{"compound": "cyclo[CCHCHCHCHCH] adsorbed on Mo(110)", "method": "optB88-vdW//rev-vdW-DF2", "remark": "the same calculation in rev-vdW-DF2 missed its lab check", "formation energy with CH4(g) and H2(g) as reference states [eV]": 4.83}